Task: estimate the LDA result for AgCaGe2Mn in F222.
Answer: average DOS within approximately ±0.4 eV of the Fermi level 0.434 states/eV per atom, near-EF spin polarization -13.45 % and highest spin magnetic moment among all atomic sites 3.950 Bohr magnetons

Q: What does GGA-PBEsol give for LiNaNb2S6 in Pmm2 (remark: doubtful: the gap is so narrow that the bands may be inverted)?
A: The directional harmonic mean hole mass ⟨1/mh*⟩⁻¹ is 0.999 m_0.

Task: estimate the r²SCAN result for SrGeNb2O8 in C2/m.
Answer: mass density 4.375 g/cm3, average nearest-neighbor distance 1.899 Å, lattice constant a 8.682 Å, lattice parameter b 5.801 Å, c lattice constant 7.147 Å and angle between the a and c axes of the conventional cell 91.41 °

Q: What does GGA-PBEsol give for NiRh2Ta in P4/mmm?
A: The volume is 13.5 Å3/atom.